Within SevenNet-l3i5 (machine-learned potential), Rh3Co7 [P3m1] is found to have a modulus of rigidity (Hill average) of 68.15 GPa, a Hill Young's modulus EH of 182.5 GPa, an elastic tensor component C11 of 292.1 GPa, an elastic tensor component C12 of 164.4 GPa, an elastic tensor component C13 of 118.2 GPa and an elastic tensor component C33 of 314.4 GPa.